Crystal, Symmetry, Functional, Remark, Result
Ta4NbCr, No. 123, r2SCAN, -, slope of ln(magnetic moment) vs. ln(volume) 7.01; B 193 GPa
CaAu11Al, No. 12, r2SCAN, -, "ε″ (interband, 0.5 eV) 106; ε″ (interband, 0.75 eV) 53; ε″ (interband, 1 eV) 39; ε″ (interband, 1.25 eV) 32; ε″ (interband, 1.5 eV) 21; ε″ (interband, 2 eV) 12"
KPb2P5O15, No. 7, r2SCAN shifted to the HSE06 gap, -, n∞ 1.71; high-frequency dielectric constant 2.92; optical constant n at 589 nm 1.73; birefringence Δn at long wavelengths 0.012; birefringence at 589 nm 0.013; Abbe value 49
CaC6, No. 194, r2SCAN, -, "ε″ (interband, 3 eV) 1.6; ε″ (interband, 5 eV) 2.2"
BaNi2Ge2, No. 139, r2SCAN, -, hyperbolic spectral bandwidth Δ(ħω) 0.00 eV; mean interband ε″ (800–2500 nm) 19
Fe3Ni2, No. 166, r2SCAN, -, hyperbolic spectral bandwidth Δ(ħω) 0.00 eV; mean interband ε″ (800–2500 nm) 22
Y6ZnIn5, No. 65, r2SCAN, -, ε′(633 nm) -3.5; imaginary part of the dielectric function at 633 nm 25
Sr2CaAg2Al7, R-3m, r2SCAN, -, ratio of absorption cross-section to particle volume for a small sphere suspended in water at wavelengths of 400 to 700 nm 16 μm²/μm³; ratio of absorption cross-section to particle volume for a small sphere suspended in water at wavelengths of 700 to 1350 nm 5.5 μm²/μm³
TaMnSi2, Immm, r2SCAN, -, shortest Mn–Si bond length 2.31 Å; smallest silicon–silicon separation d_min 2.33 Å; shortest Ta–Si bond length 2.65 Å
HfSnS2, No. 166, r2SCAN, -, ε′(633 nm) -2.5; imaginary part of the dielectric function at 633 nm 6.9
V4As2N, Pbam, r2SCAN, -, shortest V–N bond length 1.97 Å; shortest V–As bond length 2.47 Å
HfIrGe, No. 62, r2SCAN, -, Bader partial charge averaged over Hf sites 1.73 e; Bader partial charge averaged over Ir sites -1.41 e; Bader partial charge averaged over Ge sites -0.32 e
Sr2Pt2In, C2/c, r2SCAN, -, single-crystal elastic constant C44 27.5 GPa; single-crystal elastic constant C55 34.4 GPa; single-crystal elastic constant C66 31.5 GPa; single-crystal elastic constant C15 -9.6 GPa; single-crystal elastic constant C25 1.6 GPa; single-crystal elastic constant C35 -6.1 GPa
Hf3Zn2Al, No. 123, r2SCAN, -, optical reflectivity R at 450 nm 50 %; optical reflectivity R at 550 nm 53 %; optical reflectivity R at 633 nm 54 %; optical reflectivity R at 650 nm 55 %
RbPrSiTe4, No. 11, r2SCAN+rVV10, 4f levels left out, hull distance 3 meV per atom; ρ 5.00 g/cm^3; SOC-corrected formation energy -0.998 eV atom⁻¹
PtSe, No. 84, r2SCAN, -, hole eff. mass (ab plane) 0.71 m₀; hole effective mass along c 2.5 m₀
La3Cu4Ga7, No. 12, r2SCAN, -, La 5d electron count per atom (filled states) 2.3; mean energy of the filled lanthanum 5d states measured from the Fermi level -2.51 eV; La 4f electron count per atom (filled states) 0.2; mean energy of the filled lanthanum 4f states measured from the Fermi level -1.70 eV; Cu 3d electron count per atom (filled states) 9.7; mean energy of the filled copper 3d states measured from the Fermi level -3.09 eV
Au7Zn2Al, No. 156, r2SCAN, -, Au 5d electron count per atom (filled states) 9.7; mean energy of the filled gold 5d states measured from the Fermi level -4.72 eV; Zn 3d electron count per atom (filled states) 10; mean energy of the filled zinc 3d states measured from the Fermi level -7.65 eV; Al 3p electron count per atom (filled states) 2.5; mean energy of the filled aluminum 3p states measured from the Fermi level -4.34 eV
HoFe2Ge2, No. 139, r2SCAN, -, hyperbolic spectral bandwidth Δ(ħω) 0.00 eV; mean interband ε″ (800–2500 nm) 26
C13H14O5, No. 4, r2SCAN+rVV10, -, mean atoms-in-molecules (AIM) basin volume for C 8.6 Å3; mean atoms-in-molecules (AIM) basin volume for H 6.0 Å3; mean atoms-in-molecules (AIM) basin volume for O 14.0 Å3
Ce3NiSi3, No. 44, r2SCAN, -, DOS at EF 1.09 per eV per atom
SrPt2B2C, No. 139, r2SCAN, -, wavelength at the reflectance minimum 430 nm; reflectivity at the bottom of the spectral dip 43 %
Sn5Sb, No. 191, r2SCAN, -, ε′(633 nm) -26; imaginary part of the dielectric function at 633 nm 28
Mo2Ir5Pt, No. 38, r2SCAN, -, smallest iridium–iridium separation d_min 2.70 Å; shortest Mo–Ir bond length 2.71 Å; shortest Mo–Pt bond length 2.72 Å